Simulation summary

Q: What does r²SCAN give for GeInN<sub>2</sub>Sc<sub>4</sub> in P-6m2, hexagonal?
A: The average QTAIM atomic volume of Sc is 10.7 Å3, the average QTAIM atomic volume of In is 31.1 Å3, the average QTAIM atomic volume of Ge is 26.4 Å3 and the average QTAIM atomic volume of N is 14.9 Å3.

Task: estimate the r²SCAN result for molybdic anhydride (MoO<sub>3</sub>) in Pnma, orthorhombic.
Answer: average QTAIM atomic volume of Mo 9.1 Å3 and average QTAIM atomic volume of O 14.9 Å3

Q: What does r²SCAN give for Ag<sub>2</sub>BaMg in Pmmn, orthorhombic?
A: The average QTAIM atomic volume of Ba is 32.2 Å3, the average QTAIM atomic volume of Mg is 12.6 Å3 and the average QTAIM atomic volume of Ag is 35.1 Å3.

Task: estimate the r²SCAN result for Ti5Ru4Zn in P4/mmm.
Answer: average QTAIM atomic volume of Ti 9.6 Å3, average QTAIM atomic volume of Ru 20.1 Å3 and average QTAIM atomic volume of Zn 17.6 Å3

Task: estimate the r²SCAN+rVV10 result for Ba<sub>3</sub>Bi<sub>2</sub>PtSr in Immm, orthorhombic.
Answer: average QTAIM atomic volume of Ba 32.7 Å3, average QTAIM atomic volume of Sr 21.2 Å3, average QTAIM atomic volume of Pt 34.1 Å3 and average QTAIM atomic volume of Bi 70.2 Å3

Task: estimate the r²SCAN+U result for Ni<sub>7</sub>O<sub>12</sub>Y in Im-3, cubic.
Answer: average QTAIM atomic volume of Y 11.6 Å3, average QTAIM atomic volume of Ni 7.7 Å3 and average QTAIM atomic volume of O 10.0 Å3

Task: estimate the r²SCAN+U result for AgMnO<sub>7</sub>P<sub>2</sub> in P2<sub>1</sub>/c, monoclinic.
Answer: average QTAIM atomic volume of Ag 19.4 Å3, average QTAIM atomic volume of Mn 7.8 Å3, average QTAIM atomic volume of P 2.8 Å3 and average QTAIM atomic volume of O 14.1 Å3

Task: estimate the r²SCAN result for ZrPd5Ge in P4/mmm.
Answer: average QTAIM atomic volume of Zr 12.4 Å3, average QTAIM atomic volume of Pd 17.5 Å3 and average QTAIM atomic volume of Ge 13.2 Å3